Calculated properties

We ran r²SCAN on orthorhombic Au8GeS6 (Pna21) and found that its theoretical electronic band gap is 1.32 eV.
When orthorhombic Y2GeP (Cmcm) is calculated with r²SCAN, the magnetic moment is 0.00 Bohr magnetons per atom.
When Rb2Mn3O4 (C2/c) is calculated with HSE, the mean free path above which phonons carry half of the heat at 300 K (Boltzmann transport, HSE06) is 11.9 nm and the 4-phonon scattering normalised by total scattering for heat-transporting modes at 300 K (phonon Boltzmann equation, HSE06 hybrid DFT) is 11.3 %.
We ran HSE on ZnTa2O6 (Imm2) and found that its theoretical electronic band gap is 4.50 eV. Experimentally, ZnTa2O6 (Pbcn) has a band gap of 4.36 eV.